Calculated properties

Ba4Rh6O19 [I23]; r2SCAN (remark: the magnetic order is undecided); largest atomic magnetic moment: 0.81 μB; net magnetization: 0.34 T; magnitude of the spin polarisation of the Fermi-level density of states: 100 %; min(E_non-FM) − EFM: -1 meV per magnetic atom